Computed values

(110) MgPtNiAl surface in F-43m, 4.3 Å film
functional: HSE06
calculated VBM–CBM gap: 0.00 eV

Ta4ReWMn2 in Pmm2
functional: PBEsol
calculated VBM–CBM gap: 0.00 eV

(110) full-Heusler Rh2NiSn surface, 6.5 Å film
functional: PBEsol
calculated VBM–CBM gap: 0.00 eV

(100) YOs2Si2 surface in I4/mmm, 8.2 Å film
functional: LDA
calculated VBM–CBM gap: 0.00 eV

GdPdTl in P-62m, (10-10) surface, 20.0 Å film
functional: HISS
calculated VBM–CBM gap: 0.00 eV

BaSrPtSi, (11-20) slab, about 11 Å thick (on the ordered crystal's own axes), with La for the outermost Ba
functional: HSE06
calculated VBM–CBM gap: 0.00 eV

(11-20) SnSi3CGe3 surface in R3m, 9.6 Å film
functional: PBEsol
calculated VBM–CBM gap: 0.00 eV

chalcopyrite AgAlS2 in I-42d
functional: DSH
calculated VBM–CBM gap: 3.69 eV
experiment: band gap = 3.13 eV (chalcopyrite)